Task: estimate the DFT (r2SCAN) result for monoclinic Hf2 Ir3 Sc2 [#12].
Answer: electronic density of states near the Fermi level (within about 0.4 eV) 0.344 states/eV per atom

Task: estimate the hybrid DFT (HSE06) result for an orthorhombic Ge2 Ni1 Ru1 Ti2(100) slab [#31] (11.4 Å film).
Answer: calculated E_g 0.00 eV

Q: What does DFT (r2SCAN) give for Ni substituting for Ir in TiIrAu [C2/m] (1 in 12)?
A: The substitution energy E_sub is 0.39 eV.

Q: What does hybrid DFT (HSE06) give for tetragonal Ag1 Se2 Y1 [#113]?
A: The calculated largest energy gap near the Fermi level is 1.868 eV and the calculated highest occupied to lowest unoccupied eigenvalue gap is 1.868 eV.

Task: estimate the N12-SX result for trigonal H2 I1 La1 [#164].
Answer: calculated E_g 2.99 eV

Q: What does r2SCAN+rVV10 give for trigonal O6 Pt1 Sr1 Te1 [#149] (remark: doubtful: it includes the strain energy of another functional's geometry)?
A: The E_form is -1.66 eV/atom.

Q: What does DFT (LDA) give for a Pb_{Sn} center (next to 3 Si and 1 Sn) in trigonal ordered Sn0.3125Ge0.4375Si0.25 [#156] (1 in 15) (remark: doubtful: it includes the strain energy of another functional's geometry)?
A: The substitution energy E_sub is 0.69 eV.

Task: estimate the r2SCAN+rVV10 result for a V_{Y} (q = 0) center in monoclinic Cr1 Mn1 O6 Y2 [#14] (40-atom cell) (remark: not the ground state).
Answer: total spin moment m_s of the cell 25 μB and largest local magnetic moment (spin contribution) 3.143 μB

Q: What does WC give for a S_{Te} center in tetragonal I1 Pd1 Te1 [#131] (1 in 8) (remark: doubtful)?
A: The electronic density of states near the Fermi level (within about 0.4 eV) is 0.464 states/eV per atom.

Q: What does hybrid DFT (HSE06) give for a Sb_{Si} center in orthorhombic Pt3Si (1 in 8)?
A: The electronic density of states near the Fermi level (within about 0.4 eV) is 0.226 states/eV per atom.

Task: estimate the HSEsol result for a neutral Al-on-Cu antisite (site 2 of 8) in RuCu8Al3 [P3m1] (36-atom cell).
Answer: electronic density of states near the Fermi level (within about 0.4 eV) 0.307 states/eV per atom

Task: estimate the DFT (r2SCAN) result for a cubic Cs2AgFeCl6(110) slab (10.7 Å film) (remark: not the ground state).
Answer: surface energy 0.24 J m⁻²

Task: estimate the DFT-PBEsol result for tetragonal Cu1 Ni1 Rh1 Ta1 [#119].
Answer: bulk elastic modulus 242 GPa

Task: estimate the hybrid DFT (HSE06) result for a hexagonal Al3 Co1 Nb2(10-10) slab [#194] (4.4 Å film).
Answer: electronic density of states near the Fermi level (within about 0.2 eV) 0.450 states/eV per atom, spin polarization P close to the Fermi level 11.62 % and largest local magnetic moment (spin contribution) 1.350 μB

Q: What does GAM give for a Mn_{Cd} center (site 3 of 4) in rhombohedral Cd4 Hg3 Te7 [#160] (1 in 12)?
A: The total spin moment m_s of the cell is 4.998 μB and the largest local magnetic moment (spin contribution) is 4.395 μB.

Task: estimate the PET-OMat-S (machine-learned potential) result for tetragonal ordered Cd0.25Hg0.75Se [#121].
Answer: E_form -0.30 eV/atom

Q: What does r2SCAN-L give for Sn5Se5S [C2/m]?
A: The electronic density of states near the Fermi level (within about 0.4 eV) is 0.408 states/eV per atom.

Task: estimate the r2SCAN+rVV10 result for an atomically thin sheet of monoclinic Ge1 Sb1 Te3 [#11] (2 layers).
Answer: electron work function 5.01 eV

Task: estimate the hybrid DFT (HSE06) result for a thin film exposing the (010) face of Ca2 O6 Pb1 Sn1 (about 12 Å thick (on the ordered crystal's own axes), with Se for the outermost O).
Answer: calculated smallest direct gap 1.757 eV

Q: What does rMS-RPBEl give for a neutral Pt vacancy (site 5 of 5) in Hf3FePt12 [P4/mmm] (32-atom cell)?
A: The electronic density of states near the Fermi level (within about 0.4 eV) is 0.417 states/eV per atom, the spin polarization P close to the Fermi level is -14.61 %, the total spin moment m_s of the cell is 9.428 μB and the largest local magnetic moment (spin contribution) is 3.563 μB.

Q: What does PET-OMAD-S (machine-learned potential) give for a V_{Te} (q = 0) center (site 2 of 5) in monoclinic ordered ZnSe0.125Te0.875 [#8] (32-atom cell, from the pure elements)?
A: The formation energy is 2.96 eV.

Q: What does DFT-PBEsol give for a Ga_{In} (q = 0) center (next to 4 As) in orthorhombic As3 Ga1 In3 Sb1 [#38] (32-atom cell, from the pure elements)?
A: The formation energy is -0.02 eV.

Task: estimate the DFT (r2SCAN) result for orthorhombic Al1 Hf2 N1 Zr1 [#36].
Answer: bulk elastic modulus 156 GPa

Q: What does DFT (LDA) give for a tetragonal Al5 Ni4 Ti1(110) slab [#123] (8.0 Å film) (remark: doubtful: it includes the strain energy of another functional's geometry)?
A: The surface energy is 1.99 J m⁻².

Q: What does WC give for an Al_{Si} center in trigonal Co3 Si2 [#164] (1 in 12) (remark: doubtful: it includes the strain energy of another functional's geometry)?
A: The substitution energy E_sub is 1.02 eV.

Task: estimate the MACE-MPA-0 (machine-learned potential) result for Li2SrO2 [P-3m1].
Answer: atomic volume 12.3 A^3/atom

Q: What does r2SCAN+D3(BJ) give for neutral vanadium on the Hf site in rhombohedral Hf1 S6 V1 Zr1 [#146] (36-atom cell) (remark: doubtful: the average over energy may be far from the value at the Fermi level itself, and can even change the other way)?
A: The electronic density of states near the Fermi level (within about 0.4 eV) is 0.338 states/eV per atom.

Task: estimate the DFT (r2SCAN) result for a S_{N} center (next to 2 Al and 2 Ga) in orthorhombic Al1 Ga2 N4 Y1 [#25] (12.5% S).
Answer: a-axis lattice constant 3.383 Å, b 6.840 Å, c-axis length 4.731 Å, mean distance between the dopant and its 4 nearest neighbours 2.358 Å and per-atom volume change ΔV/V_0 9.229 %

Q: What does hybrid DFT (HSE06) give for a neutral S vacancy in Mg2Zn3SSe4 [R3m] (40-atom cell)?
A: The calculated largest energy gap near the Fermi level is 2.260 eV and the calculated highest occupied to lowest unoccupied eigenvalue gap is 2.260 eV.

Task: estimate the hybrid DFT (HSE06) result for the (001) surface of CeTeCl [P4/nmm] (8.1 Å film) (remark: doubtful).
Answer: electron affinity (EA) 4.59 eV

Task: estimate the DFT (LDA) result for monoclinic Cu2 Ga1 Y2 [#15] (remark: doubtful: it includes the strain energy of another functional's geometry).
Answer: E_form -0.39 eV/atom

Task: estimate the hybrid DFT (HSE06) result for a tetragonal Pt1 Ti1(110) slab [#123] (9.8 Å film).
Answer: calculated E_g 0.00 eV